Calculated properties

| Compound | Symmetry | Case | Theory | Remark | Result |
|---|---|---|---|---|---|
| WSBr4 | P-1 | on the lattice of WSCl4 | r²SCAN+rVV10 | - | onset of the high-absorption region (α ≥ 10/μm) 1.523 eV; reflectivity R(λ = 589 nm) 31.68 %; refractive index at a wavelength of 589 nm 3.040; imaginary refractive index (589 nm) 1.216; refractive index at a wavelength of 193 nm 1.849; imaginary refractive index (193 nm) 1.062 |
| In3Na2TiO6 | C2/m | - | PBEsol+DMFT | - | maximum dynamically screened moment of a d shell in the paramagnetic state 0.948 μ_B; instantaneous d-shell moment (maximum over sites) 1.620 μ_B; effective mass enhancement 2.658 |
| Zr3CoPd2Ge3 | Amm2 | - | PBEsol | - | DOS within ~0.2 eV of EF 0.705 states/eV per atom |
| Ta3Ni4 | I4/mmm | (110)-plane biaxial strain: -0.8% | PBEsol | - | average volume per atom 13.4 Å^3/atom |
| FeNb2S6 | Cm | +1.6% uniaxial strain along [010], other dimensions held | vdW-DF-C09 | - | CBM effective mass 0.52 m0 |
| AlGaS2Se | Cm | - | PBEsol | - | shear modulus (VRH average) 20.94 GPa; Hill-averaged Young's modulus 52.06 GPa; VRH Poisson's ratio 0.243; longitudinal wave speed cL in a polycrystal 4.163 km s⁻¹; aggregate shear-wave velocity VS 2.426 km s⁻¹ |
| CaLaAuSSe2 | Cmcm | at 8 GPa | PBEsol | - | CBM effective mass 0.47 m0 |
| SnSi4O9 | C2 | at 1.5 GPa | HSE06 | doubtful | CBM effective mass 1.38 m0 |